Computed values

Within LAK on r²SCAN geometries, an H atom (neighbours Zn at 1.66 Å (which has 3 O), In at 2.13 Å (4 O); nearest O at 2.61 and 2.68 Å) at an O vacancy holding two H (charge 0; as two H on metals; the missing O was bonded to 3 In and 1 Zn; nearest metals Zn at 1.9 Å, In at 2.2 Å, In at 2.2 Å, In at 2.3 Å and Ga at 3.1 Å) in melt-quenched amorphous InGaZnO4 (quench rate 3 K/ps) (remark: such values missed their lab check, which had only other elements; a learned potential made the glass) is found to have a C_Q (e²qQ/h) of ²H of 0.060 MHz and a η_Q of 0.16.

An H atom (of a hydroxyl; nearest O at 0.967 and 2.19 Å; its O has Ga at 1.92 Å (which has 5 O), In at 2.11 Å (6 O)) at interstitial H (charge -1; as a hydroxyl; nearest metals Ga at 2.4 Å, In at 2.6 Å, In at 2.6 Å, Ga at 2.8 Å and In at 2.9 Å) in amorphous In-Ga mixed oxide with a molar In-to-Ga ratio of 2:1 was studied in r2SCAN (remark: such values missed their lab check, which had only other elements; a learned potential made the glass; metals trap two of the electrons, and in HSE06 such forms are almost never as stable as charge +1), where its C_Q (e²qQ/h) of ²H equals 0.287 MHz and its η_Q equals 0.05.

An H atom (neighbours Zn at 1.72 Å (which has 4 O), Zn at 1.81 Å (5 O), In at 2.07 Å (5 O); nearest O at 2.43 and 2.49 Å) at interstitial H (charge -1; as H on metal; nearest metals Zn at 1.7 Å, Zn at 1.8 Å, In at 2.1 Å, In at 3.1 Å and In at 3.3 Å) in amorphous In-Ga-Zn oxide (In:Ga:Zn = 2:1:1) was studied in r2SCAN (remark: such values missed their lab check, which had only other elements; a learned potential made the glass; usually not the lowest form at this charge), where its C_Q (e²qQ/h) of ²H equals -0.041 MHz and its η_Q equals 0.18.

Within r2SCAN, an H atom (neighbours In at 1.78 Å (which has 5 O), In at 2.16 Å (4 O); nearest O at 2.42 and 2.60 Å; H at 2.09 Å) at an O vacancy holding two H (charge 0; as two H on metals; the missing O was bonded to 4 In; nearest metals In at 1.8 Å, In at 2.4 Å, In at 2.5 Å, In at 3.1 Å and In at 3.7 Å) in non-crystalline In2O3 (remark: such values missed their lab check, which had only other elements; a learned potential made the glass) is found to have a C_Q (e²qQ/h) of ²H of 0.052 MHz and a η_Q of 0.14.

An H atom (neighbours In at 1.82 Å (which has 5 O), In at 2.15 Å (5 O); nearest O at 2.75 and 2.76 Å) at interstitial H (charge -1; as H on metal; nearest metals In at 1.8 Å, In at 2.1 Å, In at 2.9 Å, In at 2.9 Å and In at 3.2 Å) in amorphous In-Ga-Zn oxide (In:Ga:Zn = 10:1:1) was studied in LAK on r²SCAN geometries (remark: such values missed their lab check, which had only other elements; a learned potential made the glass; usually not the lowest form at this charge), where its C_Q (e²qQ/h) of ²H equals 0.053 MHz and its η_Q equals 0.30.

Within LAK on r²SCAN geometries, an H atom (of a hydroxyl; nearest O at 0.972 and 2.28 Å; its O has Zn at 2.05 Å (which has 5 O), In at 2.24 Å (6 O), Zn at 2.24 Å (4 O)) at interstitial H (charge -1; as a hydroxyl; nearest metals Zn at 2.5 Å, In at 2.6 Å, Zn at 2.6 Å, Zn at 2.9 Å and Zn at 3.0 Å) in amorphous In-Ga-Zn oxide (In:Ga:Zn = 1:1:2) (remark: such values missed their lab check, which had only other elements; a learned potential made the glass; it may ionize in a larger cell; metals trap two of the electrons, and in HSE06 such forms are almost never as stable as charge +1; includes a lasting rearrangement of the glass) is found to have a C_Q (e²qQ/h) of ²H of 0.288 MHz and a η_Q of 0.01.

Within LAK on r²SCAN geometries, an H atom (neighbours Zn at 1.64 Å (which has 4 O), Zn at 1.69 Å (3 O); nearest O at 2.72 and 2.73 Å) at interstitial H (charge -1; as H on metal; nearest metals Zn at 1.6 Å, Zn at 1.7 Å, Zn at 2.7 Å, Zn at 3.0 Å and Zn at 3.0 Å) in amorphous In-Ga-Zn oxide (In:Ga:Zn = 1:3:6) (remark: such values missed their lab check, which had only other elements; a learned potential made the glass; usually not the lowest form at this charge; the sign means little, as η is near 1) is found to have a C_Q (e²qQ/h) of ²H of 0.048 MHz and a η_Q of 0.92.

Within LAK on r²SCAN geometries, an H atom (of a hydroxyl; nearest O at 0.985 and 1.91 Å; its O has Zn at 2.12 Å (which has 4 O), In at 2.20 Å (5 O), In at 2.27 Å (4 O)) at interstitial H (charge -1; as a hydroxyl; nearest metals In at 2.5 Å, Zn at 2.7 Å, In at 2.7 Å, In at 2.8 Å and Zn at 3.1 Å) in amorphous In-Ga-Zn oxide (In:Ga:Zn = 3:1:1) (remark: such values missed their lab check, which had only other elements; a learned potential made the glass; it may ionize in a larger cell; metals trap two of the electrons, and in HSE06 such forms are almost never as stable as charge +1) is found to have a C_Q (e²qQ/h) of ²H of 0.234 MHz and a η_Q of 0.03.